Calculations on trigonal CdMg2ZnS4 (space group P3m1, trigonal) (P3m1 order with 40% unlike pairs) with DFT-HSE06 yield an E_rel (reference: P3m1 ordering, 20% unlike pairs) of -0.482 meV/atom.